Calculated properties

According to PBEsol, rhombohedral As2Rb4Zn [R-3m, No. 166] (remark: doubtful) has an average high-frequency dielectric constant of 5.139, a Tr(κL)/3 at room temperature of 0.723 W/(m K), a phonon thermal conductivity κph in the plane normal to c at room temperature of 0.797 W/(m K), a lattice thermal conductivity parallel to c (300 K) of 0.576 W/(m K), a direction-averaged lattice contribution to the thermal conductivity at room temperature with every element isotopically pure of 0.725 W/(m K) and a static refractive index n(0) averaged over directions of 2.267.